First-principles data

β-ZrF4(100), reaction Zr* + F* + CH3OH(g) → Zr(OCH3)* + HF(g) at a top Zr atom (originally bonded to 6 F), 1.54 nm² cell; rev-vdW-DF2//r2SCAN+rVV10 (remark: not checked against measurements); energy change on ligand uptake: -0.08 eV
amorphous-phase AlOF, reaction Al* + F* + Sn(acac)2(g) → Al(acac)* + SnF(acac)(g) at a top Al atom (originally bonded to 4 F and 2 O), reconstructed surface, 1.39 nm² cell; RPBE//r2SCAN+rVV10 (remark: not checked against measurements; one site of one small amorphous model); energy change on ligand uptake: -0.61 eV